First-principles data

According to r2SCAN on HSE06 geometries, C on B's site next to C on B's site in BN [F-43m] (charge -1, spin 1/2, about C1 symmetry, nucleus: B with 4 N at 1.53 to 1.56 Å, 2.5 Å from the atom with the most spin) (remark: this charge is never the stable one; in a test radical the isotropic part was over 25% off the all-electron value) has an isotropic ¹¹B hyperfine coupling constant of 18.8 MHz and an axial part b of the boron-11 hyperfine tensor (where A∥ = a + 2b) of 1.79 MHz.

According to HSE06, B_Al–B_Al in wurtzite AlN (charge -1, spin 1/2, about C1 symmetry, nucleus: B with 4 N at 1.52 to 1.72 Å, part of the defect, 3.79 Å from the atom with the most spin) (remark: this charge is never the stable one; in a test radical the isotropic part was over 25% off the all-electron value) has an isotropic ¹¹B hyperfine coupling constant of -0.14 MHz and an axial part b of the boron-11 hyperfine tensor (where A∥ = a + 2b) of 0.27 MHz.